First-principles data

Formula  Space group  Case  Method  Remark  Result
α-quartz silicon(IV) oxide  P3<sub>2</sub>21  B<sub>Si</sub>-P<sub>Si</sub>, charge +1, spin 1/2, about C1 symmetry, nucleus: O with 1 B at 1.47 Å and 1 Si at 1.67 Å, with the most spin  hybrid DFT (HSE06)  -  a<sub>iso</sub>(¹⁷O) -42.8 MHz; b(¹⁷O) in A∥ = a + 2b -78.9 MHz; C<sub>Q</sub>(¹⁷O) 8.84 MHz; asymmetry of the EFG tensor 0.51; net spin within the atom's Voronoi cell 0.480 electrons; s-orbital spin population in the atom's PAW sphere 0.009 electrons
monoclinic indium gallium zinc oxide  P2/m  V<sub>O</sub>-V<sub>Zn</sub>, Ga and Zn ordered in rows, charge +1, spin 1/2, on the O site with 2 Ga and 2 Zn at a mean 1.99 Å, about C1 symmetry, nucleus: O with 3 In at 2.21 to 2.22 Å, with the most spin  DD-PBE0 on HSE06 geometries  -  a<sub>iso</sub>(¹⁷O) -48.7 MHz; b(¹⁷O) in A∥ = a + 2b -122 MHz; C<sub>Q</sub>(¹⁷O) -13.7 MHz; net spin within the atom's Voronoi cell 0.827 electrons
beta-Ga2O3  C2/m  N on O's site next to interstitial H, charge +1, spin 1/2, on the O site with 3 Ga at a mean 1.87 Å, about C1 symmetry, nucleus: O with 3 Ga at 1.84 to 1.96 Å, 2.68 Å from the atom with the most spin  PBEsol on HSE06 geometries  this charge is never the stable one  a<sub>iso</sub>(¹⁷O) -18.3 MHz; b(¹⁷O) in A∥ = a + 2b -13.6 MHz; C<sub>Q</sub>(¹⁷O) 5.04 MHz; net spin within the atom's Voronoi cell 0.083 electrons
α-aluminum(III) oxide  R-3c  F<sub>O</sub>-V<sub>O</sub>, charge 0, spin 1/2, about C1 symmetry, nucleus: O with 4 Al at 1.85 to 1.97 Å, 3.37 Å from the atom with the most spin  PBEsol on HSE06 geometries  -  a<sub>iso</sub>(¹⁷O) -30.2 MHz; b(¹⁷O) in A∥ = a + 2b -2.78 MHz; C<sub>Q</sub>(¹⁷O) 2.09 MHz; net spin within the atom's Voronoi cell 0.022 electrons
monoclinic hafnium(IV) oxide  -  Sn<sub>Hf</sub>-H<sub>i</sub>, charge 0, spin 1/2, about C1 symmetry, nucleus: O with 2 Hf at 2.02 to 2.10 Å and 1 Sn at 2.05 Å, 2.05 Å from the atom with the most spin  DD-PBE0 on HSE06 geometries  this charge is never the stable one  a<sub>iso</sub>(¹⁷O) -70.3 MHz; b(¹⁷O) in A∥ = a + 2b -10.9 MHz; C<sub>Q</sub>(¹⁷O) -2.23 MHz; net spin within the atom's Voronoi cell 0.070 electrons
B4 zinc monoxide  -  Cu<sub>Zn</sub>-V<sub>O</sub>, charge +2, spin 1/2, about Cs symmetry, nucleus: O with 1 Cu at 1.89 Å and 3 Zn at 1.99 to 2.02 Å, 1.89 Å from the atom with the most spin  hybrid DFT (HSE06)  -  a<sub>iso</sub>(¹⁷O) -43.6 MHz; b(¹⁷O) in A∥ = a + 2b -19.1 MHz; C<sub>Q</sub>(¹⁷O) -2.63 MHz; asymmetry of the EFG tensor 0.23; net spin within the atom's Voronoi cell 0.109 electrons; s-orbital spin population in the atom's PAW sphere 0.006 electrons
monoclinic ordered Hf<sub>0.5</sub>Zr<sub>0.5</sub>O<sub>2</sub>  Pc  V<sub>Hf</sub>-V<sub>O</sub>, polar orthorhombic phase, Hf and Zr in alternate (001) planes, charge -1, spin 1/2, on the O site with 2 Hf and 1 Zr at a mean 2.11 Å, about C1 symmetry, nucleus: O with 1 Hf at 2.09 Å and 2 Zr at 2.10 to 2.12 Å, 2.72 Å from the atom with the most spin  r²SCAN on HSE06 geometries  this charge is never the stable one; in a test radical the isotropic part was over 25% off the all-electron value  a<sub>iso</sub>(¹⁷O) -6.12 MHz; b(¹⁷O) in A∥ = a + 2b -4.08 MHz
bixbyite diindium trioxide  -  Mg<sub>In</sub>, charge +1, spin 1, on the In site with 6 O at a mean 2.19 Å, about C1 symmetry, nucleus: O with 1 Mg at 2.06 Å and 2 In at 2.26 to 2.28 Å, 3.08 Å from the atom with the most spin  PBEsol on HSE06 geometries  a lower, rearranged state exists  a<sub>iso</sub>(¹⁷O) -13.6 MHz; b(¹⁷O) in A∥ = a + 2b -37.1 MHz; C<sub>Q</sub>(¹⁷O) -7.62 MHz; net spin within the atom's Voronoi cell 0.515 electrons